Computed values

Compound, Symmetry, Case, Theory, Result
ZrTiNbN₃, P3m1, applied [11-20]–[0001] shear of +3.6%, DFT-PBEsol, mean distance to the nearest neighbour 2.138 Å; shortest distance from Ti to its first shell of neighbours 2.090 Å; longest distance from Ti to its first shell of neighbours 2.190 Å
RuPdPt₂Ge₄, Pm, in the RuPdNi₂Ge₄ lattice, DFT-PBEsol, mean distance to the nearest neighbour 2.428 Å; mean distance from the Pt site to its 6 nearest neighbours 2.485 Å
M'-LuTaO4, P2/c, "+3% biaxial strain in the (001) plane, other dimensions held", DFT-PBEsol, mean distance to the nearest neighbour 1.988 Å; shortest distance from Lu to its first shell of neighbours 2.223 Å; longest distance from Lu to its first shell of neighbours 2.768 Å
MoFeCu2, Pmmm, on the lattice of MoFePt2, DFT-PBEsol, mean distance to the nearest neighbour 2.639 Å; mean distance from the Cu site to its 12 nearest neighbours 2.713 Å
2H-WSSe, P63mc, +1.8% shear strain between [0001] and [11-20], PBE+D3(BJ), mean distance to the nearest neighbour 2.450 Å; shortest distance from Se to its first shell of neighbours 2.529 Å; longest distance from Se to its first shell of neighbours 2.532 Å
cubic perovskite caesium calcium fluoride, -, "+2% biaxial strain in (001), no Poisson relaxation", DFT-PBEsol, mean distance to the nearest neighbour 2.453 Å; shortest distance from Ca to its first shell of neighbours 2.243 Å; longest distance from Ca to its first shell of neighbours 2.288 Å
MgCd₂ZnSe₄, I-4, "+2.4% biaxial strain in (001), no Poisson relaxation", DFT-PBE, mean distance to the nearest neighbour 2.595 Å; shortest distance from Mg to its first shell of neighbours 2.634 Å; longest distance from Mg to its first shell of neighbours 2.634 Å
galena (lead sulphide), Fm-3m, "+3.6% strain along [111], no Poisson relaxation", DFT-PBE, mean distance to the nearest neighbour 3.040 Å; shortest distance from S to its first shell of neighbours 3.040 Å; longest distance from S to its first shell of neighbours 3.040 Å
B2 rubidium chloride, -, "+1% biaxial strain in (110), no Poisson relaxation", DFT-PBEsol, mean distance to the nearest neighbour 3.378 Å; shortest distance from Rb to its first shell of neighbours 3.378 Å; longest distance from Rb to its first shell of neighbours 3.400 Å
nickel monotelluride, P6₃/mmc, in the PdTe lattice, DFT-PBEsol, mean distance to the nearest neighbour 2.781 Å; mean distance from the Ni site to its 8 nearest neighbours 2.787 Å
ordered In₀.₂₅Al₀.₇₅P, R3m, in the InAl₃As₄ lattice, DFT-PBE, mean distance to the nearest neighbour 2.490 Å; mean distance from the P site to its 4 nearest neighbours 2.532 Å
SrCaRu₂O₆, I-42m, "+3% biaxial strain in (001), no Poisson relaxation", DFT-PBEsol, mean distance to the nearest neighbour 2.097 Å; shortest distance from Ru to its first shell of neighbours 1.968 Å; longest distance from Ru to its first shell of neighbours 2.025 Å
Zr3N2O3, Cmcm, "+2.4% biaxial strain in the (001) plane, other dimensions held", DFT-PBE, mean distance to the nearest neighbour 2.152 Å; shortest distance from O to its first shell of neighbours 2.130 Å; longest distance from O to its first shell of neighbours 2.369 Å
δ-MoN, P63mc, "+1.6% biaxial strain in the (0001) plane, other dimensions held", DFT-r2SCAN, mean distance to the nearest neighbour 2.156 Å; shortest distance from Mo to its first shell of neighbours 2.145 Å; longest distance from Mo to its first shell of neighbours 2.246 Å
LaAg, Pm-3m, on the lattice of ScAg, DFT-PBEsol, mean distance to the nearest neighbour 2.928 Å; mean distance from the La site to its 8 nearest neighbours 2.928 Å
Ni₅CoSi₂Ge, Amm2, in the Pd₅CoSi₂Ge lattice, DFT-PBEsol, mean distance to the nearest neighbour 2.377 Å; mean distance from the Ni site to its first shell of neighbours 2.693 Å
TiGeO₄, P6₃mc, in the TiSnO₄ lattice, DFT-PBEsol, mean distance to the nearest neighbour 1.844 Å; mean distance from the Ge site to its 4 nearest neighbours 1.835 Å
RbSnF₃, Pm-3m, in the CsSnF₃ lattice, DFT-PBEsol, mean distance to the nearest neighbour 2.554 Å; mean distance from the Rb site to its 12 nearest neighbours 3.335 Å
CaPb₃I₈, -, "atomically thin sheet, under an in-plane biaxial strain of +3%", DFT-PBE, mean distance to the nearest neighbour 3.238 Å; height between the outermost atoms 3.582 Å; shortest distance from Pb to its first shell of neighbours 3.294 Å; longest distance from Pb to its first shell of neighbours 3.299 Å
zinc-blende AlAs, F-43m, "-3% biaxial strain in the (001) plane, other dimensions held", DFT-PBE, mean distance to the nearest neighbour 2.433 Å; shortest distance from Al to its first shell of neighbours 2.433 Å; longest distance from Al to its first shell of neighbours 2.433 Å
hafnium germanate, Pmn2₁, "+1.6% biaxial strain in (001), no Poisson relaxation", DFT-PBEsol, mean distance to the nearest neighbour 1.847 Å; shortest distance from Hf to its first shell of neighbours 1.936 Å; longest distance from Hf to its first shell of neighbours 2.095 Å
ordered InP₀.₇₅Sb₀.₂₅, Amm2, "+2.4% strain along [010], no Poisson relaxation", DFT-PBE, mean distance to the nearest neighbour 2.639 Å; shortest distance from P to its first shell of neighbours 2.598 Å; longest distance from P to its first shell of neighbours 2.699 Å
V₄Co₇Ge₆, Im-3m, in the Ti₄Co₇Ge₆ lattice, DFT (LDA), mean distance to the nearest neighbour 2.409 Å; mean distance from the V site to its 12 nearest neighbours 2.667 Å
fcc copper, -, "+2% biaxial strain in (001), no Poisson relaxation", DFT-PBEsol, mean distance to the nearest neighbour 2.541 Å; shortest distance from Cu to its first shell of neighbours 2.541 Å; longest distance from Cu to its first shell of neighbours 2.566 Å
TiHf₂O₆, C222, applied [100]–[010] shear of +3.6%, DFT-PBEsol, mean distance to the nearest neighbour 1.864 Å; shortest distance from O to its first shell of neighbours 1.803 Å; longest distance from O to its first shell of neighbours 1.947 Å
La3ScBr3, Pm-3m, on the lattice of La3GaBr3, DFT-PBE, mean distance to the nearest neighbour 3.073 Å; mean distance from the Sc site to its 6 nearest neighbours 3.073 Å
HfZrAs₃Se, P4mm, "+3% biaxial strain in (110), no Poisson relaxation", DFT (LDA), mean distance to the nearest neighbour 2.747 Å; shortest distance from Hf to its first shell of neighbours 2.799 Å; longest distance from Hf to its first shell of neighbours 2.897 Å
LaTe2I2, -, sheet, DFT-r2SCAN, mean distance to the nearest neighbour 2.970 Å; height between the outermost atoms 4.276 Å; lattice constant a 8.330 Å; lattice constant b 15.47 Å; mean distance from the La site to its 8 nearest neighbours 3.297 Å
MgLaYO₄, I4mm, in the MgLaScO₄ lattice, DFT-r2SCAN, mean distance to the nearest neighbour 2.045 Å; mean distance from the Y site to its first shell of neighbours 2.183 Å
vacancy-ordered double perovskite potassium hexabromostannate(IV), Fm-3m, in the K₂SeBr₆ lattice, DFT-r2SCAN, mean distance to the nearest neighbour 2.852 Å; mean distance from the Sn site to its 6 nearest neighbours 2.607 Å
ordered Hf₀.₇₅Zr₀.₂₅Se₂, -, "atomically thin sheet, uniaxial strain of +6% parallel to the shortest primitive vector", DFT-PBE, mean distance to the nearest neighbour 2.675 Å; height between the outermost atoms 3.075 Å; shortest distance from Se to its first shell of neighbours 2.671 Å; longest distance from Se to its first shell of neighbours 2.744 Å; transverse strain in the plane -1.236 %
ordered Ga₀.₂₅In₀.₇₅N, P3m1, applied [11-20]–[0001] shear of +3.6%, DFT-PBEsol, mean distance to the nearest neighbour 2.070 Å; shortest distance from N to its first shell of neighbours 1.928 Å; longest distance from N to its first shell of neighbours 2.178 Å